At the rVV10 level, Ca2SCl2 (space group #164) (remark: without LO-TO splitting) shows a top optical phonon of 285 cm⁻¹.